Computed values

We ran r²SCAN on Rb4MgCdSn2 (space group C2/m) and found that its electron effective mass is 0.56 mₑ. We ran r2SCAN+rVV10 shifted to the HSE06 gap on monoclinic C4H2Cl2N2S (space group P21/c) and found that its long-wavelength limit of the optical refractive index n_∞ is 2.02, its optical dielectric constant is 4.09, its refractive index n (λ = 589 nm) is 2.16, its birefringence Δn at long wavelengths is 0.798, its birefringence at 589 nm is 1.040 and its E_onset (direct absorption, α = 1/μm) is 3.45 eV. When orthorhombic CsLaTeBr2 (space group Cmcm) is calculated with r2SCAN+rVV10, the d_NN(La–Br) is 2.91 Å, the d_NN(La–Te) is 3.26 Å and the d_NN(Cs–Br) is 3.55 Å. When Ti(SO4)2 (space group R3) is calculated with r²SCAN, the electron density-of-states effective mass is 11 mₑ, the CB effective density of states at room temperature is 8.5e+20 per cm³, the splitting between the lowest and second-lowest conduction bands is 0.00 eV, the hole effective mass m_p* is 22 mₑ, the hole density-of-states effective mass is 25 mₑ and the 300 K effective density of valence-band states N_V is 3.1e+21 per cm³.